Computed values

Formula, Symmetry, Case, Method, ²⁵Mg NQCC [MHz], Site spin magnetisation (Voronoi-cell integration) [electrons]
MgO, Fm-3m, "Ga on Mg's site next to a vacancy of Mg, charge +2, spin 3/2, about C2v symmetry, nucleus: Mg with 6 O at 2.03 to 2.20 Å, 4.78 Å from the atom with the most spin, mean of 2 alike", DD-PBE0 on HSE06 geometries, 3.91, 0.005